Simulation summary

O vacancy–NH complex near the amorphous SiO2/amorphous InGaZnO4 interface (model 2), at a depth of 0.4 Å in amorphous SiO2 from interface 1 | r2SCAN meta-GGA (remark: one site in one model; this method missed its lab check) | N–H interatomic distance, q = 0 1.024 Å | harmonic N–H stretching wavenumber in charge state 0 3396 cm^-1 | fundamental N-H stretch frequency (anharmonic), charge state 0 3247 cm^-1 | harmonic N-D stretch wavenumber at charge state 0 2482 cm^-1 | anharmonic N-D stretch wavenumber at charge state 0 2401 cm^-1
regular Si-Si bond with added NH near the interface of SiO2 on Si(001) (model 2), z = 1.9 Å into Si, with z = 0 at interface 1 | r2SCAN meta-GGA (remark: one site in one model; this method missed its lab check) | N–H interatomic distance, q = 0 1.017 Å | harmonic N–H stretching wavenumber in charge state 0 3468 cm^-1 | fundamental N-H stretch frequency (anharmonic), charge state 0 3312 cm^-1 | harmonic N-D stretch wavenumber at charge state 0 2534 cm^-1 | anharmonic N-D stretch wavenumber at charge state 0 2451 cm^-1